LAK on r²SCAN geometries gives an H atom (neighbours Zn at 1.66 Å (which has 3 O), In at 2.18 Å (5 O); nearest O at 2.35 and 2.47 Å) with the most spin in its sphere at interstitial H (charge 0; as H on metal; nearest metals Zn at 1.7 Å, In at 2.2 Å, Zn at 2.3 Å, Zn at 2.7 Å and In at 3.2 Å) in amorphous InZnO_x (In/Zn = 1/2) (remark: a learned potential made the glass; the structure isn't a minimum in HSE06; this form is never the stable one in HSE06) a ¹H a_iso of 745 MHz, a principal hyperfine parameter A_ii of ¹H (smallest in magnitude) of 743 MHz, a second-strongest principal hyperfine coupling to the hydrogen-1 nucleus of 744 MHz and a largest-magnitude principal value of the ¹H hyperfine tensor of 747 MHz.

CCSD(T)//ωB97X-D3(BJ) predicts that the oxidative addition reaction Mo(CO)5 + H2O → MoH(OH)(CO)5 in the gas phase (remark: the same calculation in ωB97M-V missed its lab check on transition metals' reaction enthalpies) has an enthalpy change from reactants to products at 298 K of 19.3 kJ/mol.

PBEsol predicts that a single Ru adatom on the Cu_0.75Co_0.25 top layer of Cu(100) (remark: the added element's arrangement is assumed) has a closest Co separation at the energetically most favourable adsorption site of 2.19 angstrom, an elevation above the unadsorbed surface's outermost atom at the energetically lowest site of 1.47 angstrom, a QTAIM (Bader) charge at the minimum-energy site of -0.09 e and an abs(m_s) of the adatom from Hirshfeld partitioning, lowest-energy adsorption site of 1.74 μB.

optB88-vdW//rev-vdW-DF2 predicts that the reaction Cu(hfac)(vtms)(g) + 3 [Al(CH3)2Cl]2(g) → CuAl2(s) + Al(hfac)(CH3)2(g) + 3 Al(CH3)Cl2(g) + vtms(g) + 7/3 CH3CCH(g) + 35/6 H2(g) (hfac: hexafluoroacetylacetonate, vtms: vinyltrimethylsilane, SiC5H12) (remark: this method missed its lab check, putting depositions too far uphill) has a reaction energy (electronic) of 8.90 eV, a thermodynamic driving force as ΔG of reaction at 200 °C, each gas at 1 bar of 1.87 eV, a thermodynamic driving force as ΔG of reaction at 300 °C, each gas at 1 bar of 0.67 eV and a thermodynamic driving force as ΔG of reaction at 400 °C, each gas at 1 bar of -0.54 eV.

LAK on r²SCAN geometries predicts that a Ga atom (neighbours O at 1.81, 1.87 and 1.89 Å; nearest metal Zn at 3.01 Å; 1.7 Å from the defect) with the most spin in its sphere at an O vacancy (charge +1; the missing O was bonded to 2 Ga and 1 Zn; nearest metals Ga at 1.7 Å, Ga at 1.8 Å, Zn at 3.3 Å, Ga at 3.9 Å and In at 3.9 Å) in low-density amorphous InGaZnO4 (5.24 g/cm³) (remark: not checked against measurements; a learned potential made the glass; the isotropic part lacks core polarization; this form is never the stable one in HSE06) has a ⁶⁹Ga isotropic hyperfine coupling constant of 1815 MHz, a smallest-magnitude principal component of the ⁶⁹Ga HFC tensor of 1748 MHz, a principal value of A(⁶⁹Ga) with the second-largest magnitude of 1748 MHz and a principal ⁶⁹Ga hyperfine coupling constant of largest magnitude of 1948 MHz.

HSE06-D3(BJ)//r²SCAN+rVV10 predicts that the reaction Si-H* + Mo(NMe2)4 → Si-Mo(NMe2)3* + HNMe2 (Mo(NMe2)4 = tetrakis(dimethylamido)molybdenum) on Si(100)-(2×1), with one H on each dimer atom (1.18 nm² cell) (remark: not checked against measurements) has a ΔE_rxn (separated reactants → separated products) of -0.79 eV.

HSE06 gives an Ir(W) center in 2H-WSe2 a PL FWHM (300 K, electron capture, initial charge +1) of 0.17 eV.

LAK on r²SCAN geometries predicts that a Ga atom (neighbours O at 1.86, 1.89, 2.01 and 2.27 Å; nearest metal Zn at 3.00 Å; 1.81 Å from the defect) with the most spin in its sphere at an O vacancy holding one H (charge 0; as H on metal; the missing O was bonded to 2 Ga and 1 Zn; nearest metals Ga at 1.8 Å, Ga at 2.0 Å, Zn at 2.1 Å, Ga at 2.9 Å and Ga at 3.6 Å) in a-InGaZnO (In:Ga:Zn = 1:4:1) (remark: a learned potential made the glass; it may ionize in a larger cell; this form is never the stable one in HSE06) has a s-projected atomic spin population (PAW sphere) of 0.198 electrons, a p-orbital spin population in the atom's PAW sphere of 0.107 electrons and a net spin of d character in the atom's projector augmented-wave sphere of -0.003 electrons.

rev-vdW-DF2 predicts that an antiparallel bilayer of boron phosphide on MoS2 in AbA Ba stacking (sites lettered from the bottom, anions in capitals, strained to a common lattice) (remark: not checked against measurements; sensitive to the choice of valence shells) has a vertical separation between the closest atomic planes of neighboring layers of 3.436 angstrom.

r²SCAN+rVV10//rev-vdW-DF2 predicts that the reaction 2 Ru(dmbd)(CO)3(g) + 9 SiH2Cl2(g) → Ru2Si3(s) + 6 SiHCl3(g) + 4 CH3CCH(g) + 6 CO(g) + 8 H2(g) (dmbd: 2,3-dimethylbutadiene) (remark: this method missed its lab check, putting depositions too far uphill) has a reaction energy (electronic) of 10.44 eV, a thermodynamic driving force as ΔG of reaction at 200 °C, each gas at 1 bar of 0.89 eV, a thermodynamic driving force as ΔG of reaction at 300 °C, each gas at 1 bar of -0.82 eV and a thermodynamic driving force as ΔG of reaction at 400 °C, each gas at 1 bar of -2.54 eV.

r²SCAN+rVV10 gives Al(111) + 3.6 H/nm² (adsorbed on the bare surface) (0.83 nm² cell) an average Bader charge, before surface modification, on surface Al atoms that receive 1 added H of 0.01 e, a mean net atomic charge (Bader) after modification, surface Al with 1 added H neighbours of 0.40 e, a d_bb(Al–Al), mean over intact back bonds, before modification, surface Al bonded to 1 added H of 2.833 angstrom and an average length of the unbroken Al–Al back bonds after surface modification, for surface Al atoms with 1 added H attached of 2.854 angstrom.

HSE06 ΔSCF on r²SCAN+rVV10 geometries gives a surface Si atom (bonded to 4 O, and to O of the adsorbate; 3.2 Å below the adsorbate-free surface's top heavy atom) beside intact adsorbed AlMe2(OiPr) on am-SiO2 with a surface concentration of 4.1 Si-CH3 moieties per nm² (coverage 0.69 per nm²) (remark: its lab check passed, but had no case like this; one small patch, and a learned potential made the glass) a Si 2p3/2 binding energy (referenced to the vacuum level of the adsorbate-free surface, calibrated to one measured line) of 108.43 eV and a ΔBE(Si 2p3/2) vs. the substrate peak of 0.32 eV.

r²SCAN on HSE06 geometries gives a vacancy of O next to interstitial H in hexagonal La2O3 (P-3m1) (charge -2, spin 3/2, on the O site with 4 La at a mean 2.39 Å, about C3v symmetry, nucleus: O with 4 La at 2.31 to 2.46 Å, 2.41 Å from the atom with the most spin, mean of 3 alike) (remark: the ground state is unsure; the sign means little, as η is near 1) an e²qQ/h for ¹⁷O of 1.08 MHz.

harmonic transition-state theory on optB88-vdW//rev-vdW-DF2 predicts that the CH4* → CH3* + H* step on ruthenium/silicon-terminated CsCl-type RuSi(110) (remark: the same calculation in rev-vdW-DF2 missed its lab check on barriers) has a 200 °C forward rate constant, log10(k/s⁻¹) of -0.2, a 300 °C forward rate constant, log10(k/s⁻¹) of 1.7, a 400 °C forward rate constant, log10(k/s⁻¹) of 3.0, a log10 of the backward rate constant in site⁻¹ s⁻¹ at 300 °C and unit coverages of 7.9 and a log10 of the reaction probability per incident gas molecule at 300 °C of -9.5.

RPBE predicts that an isolated W adatom on W(110) with 0.25 ML of Mn substituted into the surface layer (remark: the same calculation in r2SCAN+rVV10 missed its lab check on metal adatoms; the added element's arrangement is assumed) has an adsorption energy relative to the free atom (negative = bound) of -6.573 eV.

ωB97M-V/SMD//B3LYP-D4 with no outer waters predicts that the neutral complex [Co(NO3)(OH)(H2O)4] in water (octahedral, quartet, ligand bound by 1 O; ligand, in any protonation state: nitrate) has a Wiberg bond index (WBI) for Co–O(ligand) of 0.13, a cobalt–hydroxo Wiberg bond order (WBO) of 0.35, a minimum cobalt–water Wiberg bond index of 0.13 and a max. WBI(Co–OH2) of 0.15.